Calculated properties

Formula, System, Functional, Remark, Result
amorphous Al65Ca19Si16 oxynitride with 38% N, -, r2SCAN+rVV10, a learned potential made the glass; this method failed its lab check; its conductivities tend to be low, Allen–Feldman (AF) thermal conductivity at T = 300 K 1.20 W/m·K; Dth at 300 K 0.534 mm²/s
non-crystalline Zr₃₃.₃₃O₆₆.₆₇, As substitutional on Zr (AsZr), HSE06, this method missed its lab check; a learned potential made the glass, "trap level σ over sites (vertical transition 0 → +1, energies from Ev) 0.24 eV; trap level σ over sites (vertical transition 0 → -1, energies from Ev) 0.25 eV; trap level σ over sites (vertical transition -1 → 0, energies from Ev) 0.32 eV"
non-crystalline 36.1Al₂O₃-63.9BaO (mol%), -, r2SCAN+rVV10, a learned potential made the glass, density 4.35 g/cm3
non-crystalline 58.6TiO₂-36.6ZrO₂-4.7Al₂O₃ (mol%), -, r2SCAN+rVV10, a learned potential made the glass, average Al Born effective charge Z* 3.25 e; average O Born effective charge Z* -2.53 e; average Ti Born effective charge Z* 4.96 e; average Zr Born effective charge Z* 5.33 e